DFT results

Crystal	Space group	Theory	Debye sound velocity [km s⁻¹]	max. P-wave velocity V_P over all directions [km s⁻¹]	Minimum sound velocity over all directions [km s⁻¹]	Characteristic acoustic impedance of the polycrystalline material [MRayl]	Minimum lattice thermal conductivity at 300 K (Cahill model) [W m⁻¹ K⁻¹]
trigonal C2 N4 Si5	P31m, trigonal	r2SCAN	7.74	12.29	6.44	35.3	1.68
Ca2CuZnAl2Sb2O12	P42/n	r2SCAN	5.10	8.26	4.42	44.2	1.49